r²SCAN shifted to the HSE06 gap gives Mg₃VN₃ (Cmcm) an a-axis refractive index at 589 nm of 2.77, a refractive index nb at 589 nm of 2.57 and a refractive index nc at 589 nm of 3.31.
r²SCAN shifted to the HSE06 gap predicts that BaSr₄Co₂N₄ (P4/ncc) has a RI at 589 nm (polarization ⊥ c) of 2.45 and a refractive index nc at 589 nm of 2.70.
r²SCAN+U shifted to the HSE06 gap predicts that CoSnF₄ (C2) has a RI at 589 nm (almost normal to the bc plane) of 1.73, a 589 nm refractive index for polarization 3° off the c-axis of 1.78 and a refractive index nb at 589 nm of 1.87.
r²SCAN+U shifted to the HSE06 gap gives Li₂UF₅ (Pmmn) an a-axis refractive index at 589 nm of 1.63, a refractive index nb at 589 nm of 1.56 and a refractive index nc at 589 nm of 1.55.
r²SCAN+rVV10 shifted to the HSE06 gap gives Li2Ba4Cd3As6 (Cmcm) an a-axis refractive index at 589 nm of 3.94, a refractive index nb at 589 nm of 3.46 and a refractive index nc at 589 nm of 3.43.
r²SCAN shifted to the HSE06 gap gives CdInF₅ (C2/c) a refractive index nc at 589 nm of 1.47, a refractive index nb at 589 nm of 1.49 and a refractive index at 589 nm normal to the bc plane of 1.49.
r²SCAN shifted to the HSE06 gap predicts that BaRuO₄ (P2₁/c) has a refractive index nb at 589 nm of 2.09, a refractive index at 589 nm nearly normal to the ab plane of 2.14 and a refractive index at 589 nm in a direction 6° from the a axis of 2.27.
r²SCAN+rVV10 shifted to the HSE06 gap gives SrYCuTeSe2 (Cmcm) an a-axis refractive index at 589 nm of 2.88, a refractive index nb at 589 nm of 2.79 and a refractive index nc at 589 nm of 2.94.
r²SCAN shifted to the HSE06 gap predicts that PbSbO2I (Cmcm) has an a-axis refractive index at 589 nm of 2.62, a refractive index nb at 589 nm of 2.52 and a refractive index nc at 589 nm of 2.68.
r²SCAN+rVV10 shifted to the HSE06 gap predicts that Ga₂TeSeS (Cc) has a refractive index at 589 nm in a direction 8° from the a axis of 3.09, a refractive index nb at 589 nm of 3.20 and a refractive index at 589 nm nearly normal to the ab plane of 3.39.
r²SCAN shifted to the HSE06 gap predicts that BaZnPuO₅ (C2/c) has a n(589 nm) at 13° from the b axis of 2.19, a refractive index at 589 nm in a direction 29° from the a axis of 2.24 and a refractive index nc at 589 nm of 2.44.
r²SCAN shifted to the HSE06 gap predicts that Ca2Cu2HfS5 (C2/m) has a refractive index at 589 nm in a direction 12° from the a axis of 2.70, a refractive index nb at 589 nm of 2.94 and a 589 nm refractive index for polarization 15° off the c-axis of 2.94.
r²SCAN shifted to the HSE06 gap predicts that CsLi₂(SH)₃ (P2₁/m) has a refractive index nb at 589 nm of 1.79, a 589 nm refractive index for polarization 8° off the c-axis of 1.81 and a RI at 589 nm (almost normal to the bc plane) of 1.85.
r²SCAN+rVV10 shifted to the HSE06 gap predicts that Tl₂GeCl₄F₂ (C2/m) has a 589 nm refractive index for polarization 48° off the c-axis of 1.92, a refractive index nb at 589 nm of 2.00 and a refractive index at 589 nm in a direction 37° from the a axis of 2.05.
r²SCAN shifted to the HSE06 gap gives AgAlSeS (I212121) an a-axis refractive index at 589 nm of 2.47, a refractive index nb at 589 nm of 2.50 and a refractive index nc at 589 nm of 2.44.
r²SCAN+U shifted to the HSE06 gap predicts that Mn₅O₈ (C2/m) has a refractive index at 589 nm in a direction 15° from the a axis of 2.57, a refractive index nb at 589 nm of 2.61 and a 589 nm refractive index for polarization 34° off the c-axis of 2.87.
r²SCAN+U shifted to the HSE06 gap gives Ni₂FeAsO₆ (R3) a RI at 589 nm (polarization ⊥ c) of 2.28 and a refractive index nc at 589 nm of 2.25.
r²SCAN shifted to the HSE06 gap gives InNbO4 (P2/c) a refractive index nb at 589 nm of 2.14, a 589 nm refractive index for polarization 27° off the c-axis of 2.21 and a refractive index at 589 nm in a direction 28° from the a axis of 2.23.
r²SCAN+rVV10 shifted to the HSE06 gap gives CsZn₅Cl₁₁ (C2/m) a refractive index at 589 nm in a direction 26° from the a axis of 1.78, a refractive index nb at 589 nm of 1.82 and a 589 nm refractive index for polarization 54° off the c-axis of 1.83.
r²SCAN+U+rVV10 shifted to the HSE06 gap predicts that NaMg₂MnBr₈ (P2/m) has a refractive index at 589 nm in a direction 17° from the a axis of 1.76, a refractive index nb at 589 nm of 1.98 and a 589 nm refractive index for polarization 15° off the c-axis of 1.86.
r²SCAN+rVV10 shifted to the HSE06 gap predicts that SrSn₂Br₆·5H₂O (C2/c) has a refractive index nb at 589 nm of 2.03, a 589 nm refractive index for polarization 22° off the c-axis of 2.03 and a refractive index at 589 nm in a direction 43° from the a axis of 2.08.
r²SCAN+rVV10 shifted to the HSE06 gap gives Na2InAsTe4 (P2/m) a refractive index at 589 nm nearly normal to the ab plane of 4.21, a refractive index nb at 589 nm of 5.19 and a refractive index at 589 nm in a direction 4° from the a axis of 5.01.
r²SCAN+rVV10 shifted to the HSE06 gap gives C₉H₁₄Br₂N₄ (P2₁/m) a refractive index at 589 nm in a direction 21° from the a axis of 1.70, a refractive index nb at 589 nm of 1.76 and a 589 nm refractive index for polarization 16° off the c-axis of 1.82.
r²SCAN+rVV10 shifted to the HSE06 gap gives C7H14CdN2O11P2 (P-1) a refractive index at 589 nm in a direction 39° from the a axis of 1.59, a n(589 nm) at 28° from the b axis of 1.81 and a 589 nm refractive index for polarization 47° off the c-axis of 1.87.